Within GGA-PBE, InAlP2 (P3m1) is found to have a volume per atom of 23.5 A^3/atom.